At the LAK level, a neutral vacancy on the Hf sublattice (V_{Hf}) in HfSrB2C2 [#164] (24 atoms per supercell) shows a density of states within about 0.4 eV of the Fermi energy of 0.177 states/eV per atom. At the WC level, Ca substituting for Mg in Mg2NiAl3 [P63/mmc] (25% Ca) shows a density of states within about 0.4 eV of the Fermi energy of 0.365 states/eV per atom. At the DFT (r2SCAN) level, Al6NbTi5 [#71] shows a density of states within about 0.4 eV of the Fermi energy of 0.727 states/eV per atom. According to vdW-DF2, a neutral vacancy on the Cu sublattice (V_{Cu}) (site 2 of 3) in Cu5Pd4Rh [#123] (40 atoms per supercell) has a density of states within about 0.4 eV of the Fermi energy of 1.054 states/eV per atom, a near-EF spin polarization of -11.06 %, a total magnetic moment per cell of 5.117 Bohr magnetons and a maximum spin magnetic moment on a single atom of 0.810 Bohr magnetons. According to DFT (r2SCAN), Zr2Cu2Zn [P4/mbm] has a density of states within about 0.4 eV of the Fermi energy of 0.832 states/eV per atom. According to DFT (r2SCAN), Os2YSi2 [#139] has a density of states within about 0.4 eV of the Fermi energy of 0.516 states/eV per atom. According to HSE03, an I substitutional on Se (I_{Se}) in TaHfS2Se2 [#164] (site fraction 1/8) has a density of states within about 0.4 eV of the Fermi energy of 0.263 states/eV per atom. According to HSE12, a neutral vacancy on the Pt sublattice (V_{Pt}) in Pd3PtSb [#12] (30 atoms per supercell) has a density of states within about 0.4 eV of the Fermi energy of 0.368 states/eV per atom. At the hybrid DFT (HSE06) level, In substituting for V in Nb2VO6 [P42/mnm] (1 in 4) (remark: not the ground state) shows a density of states within about 0.4 eV of the Fermi energy of 0.126 states/eV per atom, a near-EF spin polarization of 41.75 %, a total magnetic moment per cell of 9.989 Bohr magnetons and a maximum spin magnetic moment on a single atom of 2.286 Bohr magnetons. According to optPBE-vdW, RhIrMo2 [#25] has a density of states within about 0.4 eV of the Fermi energy of 0.778 states/eV per atom. At the hybrid DFT (HSE06) level, a neutral vacancy on the Pt sublattice (V_{Pt}) (site 2 of 4) in Pt7ScCa2P3 [#119] (26 atoms per supercell) shows a density of states within about 0.4 eV of the Fermi energy of 0.274 states/eV per atom. At the SCAN+rVV10 level, a neutral Ge vacancy in Hf4GeSi [I422] (24-atom cell) shows a density of states within about 0.4 eV of the Fermi energy of 0.514 states/eV per atom. At the vdW-DF3-opt1 level, a Si substitutional on C (Si_{C}) (site 2 of 6) in ZrHf2Al4C6 [#160] (site fraction 1/24) shows a density of states within about 0.4 eV of the Fermi energy of 0.134 states/eV per atom. At the DFT (r2SCAN) level, Mg2Sr6N [#225] shows a density of states within about 0.4 eV of the Fermi energy of 0.896 states/eV per atom. According to optB88-vdW, a neutral vacancy on the Sn sublattice (V_{Sn}) in SnAlAu2Ba [#129] (30 atoms per supercell) has a density of states within about 0.4 eV of the Fermi energy of 0.481 states/eV per atom. At the r2SCAN+SOC level, Y3Au7Ga4 [P-1] shows a density of states within about 0.4 eV of the Fermi energy of 0.447 states/eV per atom.